Computed values

formula; symmetry; case; theory; remark; result
WTiC2; Pmm2, #25; neutral Ti-on-W antisite, 32 atoms per supercell, pure elements as reference; r²SCAN+D3(BJ)-ATM+SOC; doubtful: it includes the strain energy of another functional's geometry; defect formation energy -0.6 eV
BaCaPb; P4/nmm; (101) surface, 8.9 Å film; HSE; doubtful: the gap is so narrow that the bands may be crossed or inverted; calculated direct gap Eg,dir 0.308 eV
CaY2HfP4; P2/m, #10; neutral missing Ca atom, calculated in a cell of 32 atoms; rev-vdW-DF2; -; DOS near EF (about ±0.4 eV) 0.303 states/eV per atom
Zr6Ni2Si5Ge; P1, #1; two solute atoms near each other; HSE12s; -; DOS near EF (about ±0.4 eV) 0.368 states/eV per atom
Au8Cu; I4/mmm, #139; neutral Cu-on-Au antisite (next to 10 Au and 2 Cu), supercell of 27 atoms, under copper-rich conditions; r²SCAN; -; defect formation energy 0.0 eV
Si3C; P-3m1; neutral C vacancy, 32-atom cell, Si-rich; HSE; doubtful: it includes the strain energy of another functional's geometry; defect formation energy 0.8 eV
(001) WIr2Al8 surface; Immm, #71; 5.5 Å slab; TM; -; calculated energy gap 0.0 eV
(0001) Ti4In3 surface; P63/m, #176; 11.8 Å slab; r²SCAN+D3(BJ)-ATM; -; vacuum work function 4.3 eV
(11-20) BaPdAs surface; P-6m2, #187; 4.3 Å slab; r²SCAN+SOC; -; surface energy per unit area 0.8 J/m²
(010) wolframite-type scandium niobate surface; -; 5.7 Å slab; GGA-PBEsol; -; electron affinity χ 3.6 eV
copper(II) oxide; P42/mmc, #131; Cu-site Ag, site fraction 1/16; PBEsol+DMFT; -; "largest long-lived d-shell local moment in the paramagnetic state 0.845 μ_B; largest instantaneous d-shell magnetic moment 0.945 μ_B"
BaMnP2S8; P-3, #147; -; GGA-PBEsol; without LO-TO splitting; highest optical phonon frequency at Γ 583 cm⁻¹